DFT results

We ran r2SCAN+rVV10 on rhombohedral Sn₂Ge₄Te₇ in R3̄m, No. 166 and found that its volumetric mass density is 6.31 g/cm^3, its modulus of hydrostatic compression is 33.3 GPa, its longitudinal wave velocity is 2.91 km/s, its transverse sound velocity is 1.46 km/s, its v_m is 1.63 km/s and its θ_D is 159 K.

We ran DFT (r2SCAN) on monoclinic WBiSbO₆ in C2, No. 5 and found that its volumetric mass density is 7.97 g/cm^3.

We ran DFT (r2SCAN) on Y12Ru6In in Im-3 and found that its volumetric mass density is 6.18 g/cm^3.

We ran DFT (r2SCAN) on orthorhombic Bi₂CaF₁₁ in Ibam, No. 72 and found that its volumetric mass density is 5.01 g/cm^3.

When orthorhombic MnCa₂Se₃ in Cmcm, No. 63 is calculated with r2SCAN+rVV10 (remark: elastically unstable), the volumetric mass density is 4.12 g/cm^3.

We ran DFT (r2SCAN) on Sc4Pt2Sn in P63/mmc and found that its volumetric mass density is 8.07 g/cm^3.

We ran DFT (r2SCAN) on MnCo in Cm and found that its volumetric mass density is 7.73 g/cm^3.

We ran r2SCAN+U on CaMnO3 in Cmcm and found that its volumetric mass density is 4.61 g/cm^3.